{"compound": "Sc-doped monoclinic Hf₀.₂₅Zr₀.₇₅O₂ (P21/c) with Sc on 6.25% of cation sites and charge-compensating vacancies on 1.56% of O sites", "system": "relaxed lattice parameters and positions (zero stress), one Zr₂₃Hf₇Sc₂O₆₃ SQS, no configurational averaging", "method": "r2SCAN+rVV10", "monoclinic angle β [degrees]": 99.2, "cell volume per cation [Å³]": 34.82}